Calculated properties

Formula, Space group, Method, Remark, Highest zone-center phonon [cm⁻¹]
CaAuAs, P63mc, PET-OMAD-S (machine-learned potential), without LO-TO splitting, 221